DFT results

- indium gallium zinc oxide (ZnInGaO4) (R3m), Fe-on-Ga substitution, ordered model, neutral, 5 unpaired electrons, 1e20 defects/cm³, 300 K, relaxation-time approximation: HSE06 (partly with r2SCAN force constants) + T-matrix and Boltzmann transport (remark: the same calculation in r2SCAN missed its lab check; leaves out scattering by the defect's spin or reorientation; the real, disordered material conducts heat much less well) phonon mean free path at 50% cumulative thermal conductivity 150 nm